Relaxed structures from a DFT study of a Si dangling bond (backed by three Si) near the interface of HfSiO4 on Si(001)

They can include metastable forms and reference structures, such as a clean host or a free molecule. Learned potentials proposed many of the starting structures, and made any amorphous part.

A reaction's end (H5Hf19O88Si123, charge +1), relaxed in HSE06:
235
Lattice="10.8885 0 0 0 10.8885 0 -1.2979 0.0441 32.6726" pbc="T T T"
O 1.19 3.939 0.097
O 3.593 6.82 0.101
O 9.244 1.431 0.163
Si 4.822 5.775 0.449
Si 0.244 5.23 0.47
Si 5.623 10.25 0.467
Si 8.103 2.504 0.637
Si 7.423 8.658 0.646
Si 10.346 0.35 0.706
Si 2.548 7.928 0.737
Si 2.269 2.888 0.763
Si 9.322 4.187 1.739
Si 6.479 1.244 1.771
Si 6.445 6.876 1.805
Si 3.838 4.154 1.911
Si 3.839 9.531 1.867
Si 9.182 9.576 1.897
Si 1.035 1.417 2.06
Si 1.098 6.733 2.07
Si 7.882 5.492 3.092
Si 5.186 2.688 3.151
Si 10.551 8.177 3.227
Si 2.462 10.888 3.236
Si 7.848 0.032 3.285
Si 10.571 2.853 3.294
Si 5.119 8.152 3.287
Si 2.5 5.432 3.389
Si 6.556 4.089 4.494
Si 3.801 1.389 4.575
Si 9.217 1.431 4.601
Si 9.184 6.821 4.565
Si 1.073 9.528 4.569
Si 6.494 9.536 4.62
Si 1.073 4.106 4.684
Si 3.814 6.831 4.698
Si 10.605 0.036 5.909
Si 7.869 2.774 5.948
Si 5.209 5.429 5.934
Si 5.138 0.027 5.953
Si 2.436 2.712 5.975
Si 10.568 5.494 5.954
Si 2.414 8.2 5.981
Si 7.856 8.171 5.959
Si 1.066 1.357 7.324
Si 6.509 1.396 7.29
Si 3.811 4.098 7.289
Si 9.232 4.118 7.323
Si 1.042 6.841 7.312
Si 6.522 6.798 7.333
Si 3.78 9.563 7.331
Si 9.244 9.557 7.27
Si 7.875 0.019 8.623
Si 5.162 2.752 8.649
Si 2.428 5.468 8.624
Si 2.421 0.017 8.7
Si -0.294 2.74 8.665
Si 7.884 5.46 8.704
Si -0.302 8.209 8.655
Si 5.142 8.174 8.667
Si 3.812 1.405 10.005
Si 9.209 1.372 10.004
Si 1.089 4.114 10.002
Si 6.501 4.094 10.043
Si 3.758 6.819 10.019
Si 9.243 6.854 10.027
Si 1.055 9.529 10.043
Si 6.532 9.543 10.001
Si 5.166 0.025 11.335
Si -0.27 5.489 11.35
Si 7.839 2.701 11.39
Si 2.481 2.782 11.355
Si 5.129 5.473 11.374
Si 2.412 8.165 11.409
Si 7.877 8.194 11.395
Si -0.326 10.899 11.355
Si 1.093 1.387 12.603
Si 9.226 4.115 12.644
Si 6.462 6.849 12.729
Si 3.817 9.569 12.687
Si 6.486 1.324 12.785
Si 3.82 4.126 12.79
Si 1.063 6.797 12.796
Si 9.226 9.555 12.77
Si -0.232 2.771 13.9
Si 2.43 0.05 13.975
Si 7.838 5.45 14.012
Si -0.321 8.174 14.126
Si 5.163 8.273 14.111
Si 5.114 2.685 14.158
Si 2.453 5.457 14.178
Si 7.839 10.858 14.173
Si 9.322 1.436 15.238
Si 6.719 3.892 15.418
Si 1.05 4.03 15.408
Si 9.107 6.817 15.409
Si 1.132 9.572 15.359
Si 3.657 1.372 15.492
Si 3.784 6.943 15.487
Si 6.515 9.512 15.664
H 5.625 4.618 16.355
Si -0.148 0.183 16.56
Si -0.491 5.3 16.577
Si 8.425 2.915 16.8
Si 5.517 6.16 16.812
Si 2.698 8.579 16.812
Si 4.893 10.798 16.819
Si 1.997 2.43 16.872
Si 7.405 7.601 16.88
O 9.353 4.202 17.217
O 0.887 1.256 17.29
O 3.841 9.652 17.485
H 9.962 10.34 17.587
O 0.307 6.186 17.664
O 5.354 0.814 18.107
O 8.24 2.015 18.098
H 5.192 5.71 18.184
O 2.045 8.234 18.259
O 2.345 2.949 18.356
O 7.67 7.548 18.484
Hf 0.593 7.168 19.309
O 3.163 0.648 19.624
Si 4.794 1.003 19.611
O -0.304 0.442 19.837
O 9.93 8.564 19.776
Hf 8.852 1.71 19.985
Hf 1.539 2.115 20.027
O 9.825 5.885 20.01
O 4.16 7.737 20.023
Hf 3.207 9.434 19.954
O 5.098 2.457 20.218
O -0.099 3.263 20.167
O 4.367 5.058 20.249
O 7.504 0.395 20.313
O 1.975 6.252 20.288
O 8.343 3.635 20.43
Hf 8.257 7.293 20.387
O 1.281 9.203 20.355
Si -0.216 9.84 20.519
O 5.206 10.545 20.482
Si 9.724 4.391 20.726
Si 3.539 6.387 20.709
Si 4.274 3.634 21.015
O 2.731 3.199 21.097
O 7.602 8.992 21.277
Si 6.627 10.366 21.459
O 7.068 6.232 21.661
O 1.401 0.957 21.896
O 9.336 1.655 22.108
O 3.181 9.776 22.069
O -0.61 9.91 22.073
O 9.954 4.736 22.299
O 3.64 6.625 22.279
O 9.306 7.364 22.337
O 4.928 3.886 22.505
O 5.745 9.249 22.614
Si 2.674 0.31 22.738
O 6.927 0.572 22.666
O 3.833 1.371 22.933
Si 8.033 1.669 23.135
Si 9.673 6.045 23.22
Hf 7.361 8.008 23.208
Hf -0.176 0.39 23.336
O 7.368 3.117 23.373
Hf 6.575 5.034 23.352
Hf 4.153 8.196 23.362
O 5.75 6.966 23.903
O 2.108 7.991 24.043
O 8.265 5.925 24.057
O 1.851 10.906 24.111
Hf 4.567 2.699 24.222
O 0.062 6.197 24.166
O 8.924 0.999 24.357
O 7.862 9.144 24.664
Si 1.351 6.822 24.891
O 5.67 1.323 25.028
O -0.232 10.029 24.964
O 5.633 4.387 25.166
O 2.438 5.663 25.225
O 3.978 9.226 25.187
O 3.007 3.124 25.343
Hf 1.749 9.434 25.748
Hf 8.866 10.323 25.82
Si 2.524 4.394 26.226
O 0.959 7.682 26.2
Si 5.912 1.109 26.588
Si 4.524 9.288 26.716
O 7.444 0.681 26.922
O 1.071 4.277 26.949
O -1.063 1.173 26.969
O 5.641 8.18 27.087
O 5.057 10.75 27.094
Hf 5.713 4.435 27.234
O 1.189 10.635 27.223
O 5.637 2.508 27.305
O 8.975 9.173 27.421
O 3.591 4.617 27.455
O 3.15 9.122 27.533
O 7.627 4.728 27.75
Si 0.202 0.778 27.839
O 1.125 2.016 28.412
Si 5.787 7.661 28.641
Hf 8.402 1.103 28.69
O 5.178 6.153 28.655
Hf 0.594 4.096 28.793
O 9.564 3.212 28.891
Si 8.466 8.896 28.921
Si 8.645 4.601 28.998
O 7.369 7.694 29.015
O 3.53 0.847 29.085
O -0.923 5.607 29.077
O -0.596 0.309 29.201
O 7.842 10.274 29.477
Si 2.302 1.697 29.593
O 5.258 3.825 29.551
O 4.888 8.571 29.601
Hf 3.673 5.046 29.717
O 1.613 5.715 29.655
Hf 3.339 9.788 29.699
O 7.17 2.083 29.791
O -1.094 8.51 29.837
O 2.401 3.309 29.899
O 1.604 8.784 29.943
O 7.725 4.553 30.339
Si 6.55 3.405 30.438
Hf 0.169 7.017 30.413
O 1.572 0.667 30.619
Hf 0.183 10.101 30.757
O 3.965 5.386 31.606
O 3.843 10.265 31.593
O -0.947 6.1 31.742
O 6.117 3.193 31.97
H 6.551 8.3 31.952
O 0.406 8.424 32.072
O -1.043 10.787 32.075
H 1.667 2.231 32.339
